formula  space group  functional  vt (polycrystal) [km/s]  θD^el [K]
Y4CaSrO8  F-43m  MACE-MPA-0 (machine-learned potential)  3.143  410.1
Ga12TeSe5S4  P2/m  MACE-MPA-0 (machine-learned potential)  1.720  206.3
CdSiSbAs  I2_12_12_1  r²SCAN  2.368  261.8
Cd4ZnSe2S3  P1  PET-OMat-S (machine-learned potential)  1.983  223.0
TaNbW2Ru4Co8  I4mm  SevenNet-0 (machine-learned potential)  2.228  319.5
Ni3CoNb2  P6_3/mmc  PBEsol  3.280  471.2
ZnHgCdMgS4  I-4  SOGGA  2.019  239.4
Mo4Zr4Si3Ge  Pm  MACE-MPA-0 (machine-learned potential)  3.747  481.3
PdPtGe2  Pmn2_1  PBEsol  2.281  302.1
SnNi4SiO8  F-43m  r²SCAN  3.381  521.3
Ta4Pt4Si3Ge  Cm  r²SCAN  2.415  322.1
Pd4Gd2SiGe3  Amm2  SevenNet-0 (machine-learned potential)  1.665  212.0